* AlCu2BS4 in No. 82: r²SCAN convex hull distance ΔE_hull 12 meV atom⁻¹, E_coh per atom 4.37 eV/atom, volumetric mass density 3.77 g/cm³
* ZrBi3Ag3Se8 in No. 166: r²SCAN shifted to the HSE06 gap + SOC static refractive index n(0) 4.21, electronic contribution to the dielectric constant 17.7, index of refraction n for 589 nm light 4.78, long-wavelength Δn 0.566, optical anisotropy Δn (589 nm) 0.234, threshold energy for direct absorption of 1 per micrometer 1.29 eV